According to LAK, trigonal TaNb2CN2 (P3m1, trigonal) has a mean density of states in a window of roughly ±0.2 eV centred on EF of 0.400 states/eV per atom.
According to PBEsol, cubic ordered SnSe0.25S0.75 (Pm-3m, cubic) (on the lattice of Pb4SeS3) has a minimum optical phonon frequency ω_min at the Γ point (imaginary modes negative) of -93.40 1/cm.